Calculated properties

Formula  Case  Method  Remark  Stable defect charge from VBM to CBM of amorphous InGaZnO4 [e]
interstitial H near the interface of a-SiO2 on a-InGaZnO4 (interface model 2)  within amorphous InGaZnO4, 3.5 Å off interface 2, attached to 1 O in charge state q = +1, to 1 Ga and 1 In in charge state q = -1  TASK  one site in one model; shallow levels aren't counted; its depth differs with its charge  1